At the r²SCAN level, Ag2Ga2TeS3 (C2) shows a bulk modulus B of 59 GPa.

At the r²SCAN+D4 level, vanadium pentoxide (P321) shows a modulus of rigidity (G) of 14 GPa and a modulus of elasticity of 24 GPa.